formula  case  theory  remark  result
IrH(CO)4 + SiH4 → Ir(SiH3)(CO)4 + H2 (silylation, gas phase)  -  transition-state theory with Eckart tunneling on PW6B95-D3(BJ)//ωB97X-D3(BJ)  not checked against measurements  base-10 logarithm of the limiting high-pressure rate constant k∞ in cm³ molecule⁻¹ s⁻¹ at 100 °C -45.1; base-10 logarithm of the limiting high-pressure rate constant k∞ in cm³ molecule⁻¹ s⁻¹ at 200 °C -38.4; base-10 logarithm of the limiting high-pressure rate constant k∞ in cm³ molecule⁻¹ s⁻¹ at 300 °C -34.0; base-10 logarithm of the limiting high-pressure rate constant k∞ in cm³ molecule⁻¹ s⁻¹ at 400 °C -30.8
formation of cyclo[CCHCHCHCHCH]* and OH* from C6H6* and O* on the (110) surface of molybdenum  -  rev-vdW-DF2  -  stretched C-H bond length in the TS geometry (bond breaking) 1.57 Å; length of the forming H-O bond in the transition state 1.17 Å; imaginary frequency of the transition state (magnitude, rigid slab) 1140 cm^-1; q_ads(TS), net Bader charge -1.84 e; ΔE_ZPE‡ for the forward reaction -0.12 eV
Si adatom on the Si/Zr-terminated (111) surface of CrB-type ZrSi  without reconstruction, thermodynamically most stable termination  RPBE + transition-state theory with r²SCAN vibrations  the same calculation in r2SCAN missed its lab check on pure metals' adatoms; the path runs obliquely to this direction  lg D_defect (D in cm²/s, 300 °C, along [1-10]) -9.7; log10(δD_s / cm³ s⁻¹) at 100 °C along [1-10], stoichiometric crystal -26.2; log10(δD_s / cm³ s⁻¹) at 300 °C along [1-10], stoichiometric crystal -20.8; log10(δD_s / cm³ s⁻¹) at 400 °C along [1-10], stoichiometric crystal -19.3
the reaction Ru(Me-amd)(CO)* → Ru(CO)* + Me-amd* on Ru/Si-terminated CsCl-type RuSi(110)  Me-amd: N,N'-dimethylacetamidinate  harmonic transition-state theory on rev-vdW-DF2  this method missed its lab check on barriers  log10(k1/s⁻¹), forward step, T = 200 °C 3.8; log10(k1/s⁻¹), forward step, T = 300 °C 5.3; log10(k1/s⁻¹), forward step, T = 400 °C 6.4; log10 of the site-normalized backward rate constant in s⁻¹ at unit coverages, 300 °C 10.8
gas-phase dissociative electron attachment e⁻ + InMe2(NHMe) → InMe2 + NHMe⁻  -  PBE0-D3(BJ)//ωB97X-D3(BJ)  not checked against measurements  thermodynamic threshold energy at 0 K 2.52 eV
amorphous Hf0.5Zr0.5O2 film on amorphous SiO2  mean line of the regular Zr atoms inside the amorphous Hf0.5Zr0.5O2 in a stack  PBEsol on HSE06 geometries  one small model of the interface  SD of the initial-state Zr 3d CLS over atomic sites 0.23 eV
amorphous indium-gallium oxide (2:1 In:Ga)  Ga atom (bonded to 4 O; to 5 O without the defect; 2.36 Å from the defect) at an O vacancy (charge +2; the missing O was bonded to 1 In and 2 Ga; nearest metals Ga at 2.3 Å, Ga at 2.4 Å, In at 2.4 Å, Ga at 3.1 Å and Ga at 3.1 Å)  LAK on r²SCAN geometries  such values missed their lab check; a learned potential made the glass; the structure isn't a minimum in HSE06; includes a lasting rearrangement of the glass  NQCC C_Q for Ga-71 42.7 MHz
gas-phase dissociation SiMe2(OH)2 → SiMe2(OH) + OH  -  ωB97M-V//ωB97X-D3(BJ)  not checked against measurements  BDE at 0 K 5.79 eV